Simulation summary

At the PET-MAD-S 1.6 (machine-learned potential) level, NaSnAs (P3m1, trigonal) shows an atomic volume of 27.2 Å^3/atom. According to SevenNet-l3i5 (machine-learned potential), Co₂PbGe₂ (P3̄m1, trigonal) has an atomic volume of 16.8 Å^3/atom. According to r²SCAN+SOC, Lu₂Pt₂Al (C2/m, monoclinic) has an atomic volume of 19.7 Å^3/atom. According to HSEsol, MgCuPtZn₃ (Amm2, orthorhombic) has an atomic volume of 15.3 Å^3/atom.